amorphous Ta2O5 with a surface OH concentration of 4.7 per nm², reaction O-H* + Ti(OiPr)4 → O-Ti(OiPr)3* + iPrOH (first ligand exchange), 1.27 nm² simulation cell / r2SCAN+rVV10 (remark: this method missed its lab check on barriers; one patch of a glass that a learned potential made; the path ends above the lowest product, and the step's own rise may be far lower) / overall energy barrier including desorption (largest rise from any state to a later one): 1.25 eV
orthorhombic silicon carbodiimide nitride (space group Aea2), Pd-on-C substitution (Pd_C) / DFT (r2SCAN) (remark: the spin is unsure) / unpaired electron count at charge +1: 3 / unpaired electron count at charge -1: 1 / unpaired electron count at charge -2: 2 / unpaired electron count at charge -3: 1
Al2O3/Si(001) interface, Si atom (bonded to 2 O at 1.70 to 1.72 Å and 2 Si at 2.34 to 2.36 Å; 4.4 Å from the defect's centre; 0.6 Å into the Si from the interface) at interstitial H (charge +1; 1.5 Å into the amorphous Al2O3 from the interface) in a stack / r2SCAN ΔSCF on HSE06 geometries (remark: atoms' shifts narrowly missed their lab check; one small model of the interface; the frozen core made Si's shifts 12% too large in test molecules) / Si 2p binding energy shift with respect to the average in the interior of defect-free silicon: 2.48 eV
Si (001) (2×1 phase, H-capped elsewhere), band of the Si-O stretch of OH bonded to Si (mixed with the bend of OH bonded to Si; motion of the slab's own bonds; the lower in wavenumber of 2 such; one mode per cell) at the reacting site after the step H2O(g) → OH* + H* (at the two atoms of one dimer (bare Si and bare Ge)), slab model with a cell area of 2.4 nm² / rev-vdW-DF2 (remark: the product may have lower forms) / harmonic wavenumber: 767 1/cm
a-InGaZnO (In:Ga:Zn = 4:2:3), O atom (bonded to 3 In; 2.69 Å from the defect) at an O vacancy holding one H (charge -1; as H on metal; the missing O was bonded to 1 In, 1 Ga and 2 Zn; nearest metals Zn at 1.6 Å, Ga at 1.7 Å, Zn at 2.0 Å, In at 2.6 Å and Zn at 3.2 Å) / DFT (r2SCAN) (remark: such values missed their lab check; a learned potential made the glass; it may ionize in a larger cell; metals trap two of the electrons, and in HSE06 such forms are almost never as stable as charge +1) / NQCC C_Q for ¹⁷O: 5.80 MHz / asymmetry η_Q of the quadrupole coupling tensor: 0.27
hydroxylated rutile SnO2(110) with 4.7 terminal OH and 4.7 bridging OH per nm², reaction O-GaEt2* + H2O → O-GaEt(OH)* + C2H6 (co-reactant's ligand exchange; following O-H* + GaEt3 → O-GaEt2* + C2H6; the grafted Ga is bonded to one O and one OH of the surface), 1.29 nm² simulation cell / transition-state theory on r2SCAN+rVV10 (remark: this method missed its lab check on barriers; sensitive to the slab's thickness) / log10 of the number of barrier crossings per second per free site from the gas at 1 Torr, 100 °C: -3.8 / log10 of the number of barrier crossings per second per free site from the gas at 1 Torr, 200 °C: -2.6 / log10 of the number of barrier crossings per second per free site from the gas at 1 Torr, 300 °C: -1.8 / log10 of the number of barrier crossings per second per free site from the gas at 1 Torr, 400 °C: -1.2 / log10 of the surface reaction rate constant in s⁻¹, starting from the adsorbed state, at 100 °C: -2.6 / log10 of the surface reaction rate constant in s⁻¹, starting from the adsorbed state, at 200 °C: 0.5
(benzene)(1,3-cyclohexadiene)ruthenium adsorbed on bare β-Mo2N(001), adsorbed as the whole molecule, 0.69 per square nanometre / rev-vdW-DF2 (remark: the same calculation in r2SCAN+rVV10 missed its lab check; partly dissociated, with a bond stretched by over 18%; the surface is metastable, as it has a lower form) / ΔE_ads (negative means binding): -3.18 eV
Al (space group Fm-3m), randomly placed Mg atoms on Al sites, 5.8 per 100 lattice sites / r2SCAN on PBEsol geometries / density of states at the Fermi level: 0.37 states/(eV atom)
AlSb (space group F-43m), Pd on Al's site / r2SCAN+rVV10 (remark: this charge state isn't settled) / closest palladium–antimony distance, charge state +1: 2.58 Å / palladium displacement from the lattice site in the +1 charge state: 0.21 Å / closest palladium–antimony distance, charge state -1: 2.58 Å / palladium displacement from the lattice site in the -1 charge state: 0.02 Å
hydroxylated α-Al2O3(0001) slab bearing 15.3 bridging OH per square nanometer of surface, band of the O-H stretch of hydrogen-bonded OH bonded to two Al (the lower in wavenumber of 2 such; one mode per cell) at the reacting site after the step O-H* + Si(nPr)Cl3 → O-Si(nPr)Cl2* + HCl, slab model with a cell area of 1.4 nm² / r2SCAN+rVV10 (remark: not checked against measurements; the product may have lower forms) / I_IR per cell (E ⊥ surface): 0.0 km/mol
the reaction N2H4* + Cl* → NH2NH* + HCl* on Rh(100) / rev-vdW-DF2 (remark: this method missed its lab check; only an estimate, as no saddle converged; a reactant or product has no intact minimum) / E_TS − E_IS, with the reactants adsorbed separately as the initial state: 1.67 eV
NbN (space group Fm-3m), in hydrostatic tension / DFT-PBEsol (remark: not checked against measurements; in r2SCAN the structure is unstable, or nearly so, even before it's strained; earlier instabilities weren't tested) / σ_ideal in hydrostatic tension (true stress, first peak): 54.3 GPa / mean linear engineering strain at peak stress: 16 %
In-Zn-O in the amorphous phase (In:Zn at. ratio 1:2), O atom (bonded to 2 In and 2 Zn; to 2 In and 1 Zn without the defect; 3.63 Å from the defect) at an O vacancy with one H 4.2 Å away (charge -1; as H on metal; the missing O was bonded to 2 In and 2 Zn; the metals nearest to the vacant site are In at 1.6 Å, Zn at 2.0 Å, Zn at 2.5 Å, In at 3.1 Å and Zn at 3.3 Å) / DFT (r2SCAN) (remark: such values missed their lab check; a learned potential made the glass; it may ionize in a larger cell; metals trap two of the electrons, and in HSE06 such forms are almost never as stable as charge +1) / NQCC C_Q for ¹⁷O: -2.96 MHz / asymmetry η_Q of the quadrupole coupling tensor: 0.56
4H-SiC(000-1), with one H on each top C atom, after replacing 1.0 H per nm² by I, 0.98 nm² cell / r2SCAN+rVV10 (remark: on the hexagonally stacked one of this polytype's two terraces; this method missed its lab check on level shifts) / vacuum level offset between the modified and unmodified surfaces (modified minus unmodified), referenced to the bulk-like region of the slab: 0.48 eV
monoclinic hafnium oxide (space group P2_1/c), Sn-on-Hf substitution adjacent to a Nb-on-Hf substitution (Sn_Hf–Nb_Hf), charge 0, spin 1/2, about C1 symmetry, nucleus: O with 1 Nb at 2.16 Å and 3 Hf at 2.16 to 2.26 Å, 2.16 Å from the atom with the most spin / r2SCAN on HSE06 geometries (remark: in a test radical the isotropic part was over 25% off the all-electron value) / isotropic hyperfine parameter a for ¹⁷O: -3.34 MHz / anisotropic ¹⁷O hyperfine coupling constant b (A∥ = a + 2b): -4.52 MHz
hexagonal ruthenium (space group P6_3/mmc), Al_Ru + B_i defect complex, supercell size: 96 sites / RPBE on rescaled r2SCAN geometries (remark: not checked against measurements; the interaction reaches far, so further shells and periodic images may matter; only an order of magnitude, with no vibrational entropy) / base-10 logarithm of the mass-action constant for pair formation at 100 °C (dilute solution, concentrations per host atom): 2.6 / base-10 logarithm of the mass-action constant for pair formation at 400 °C (dilute solution, concentrations per host atom): 2.0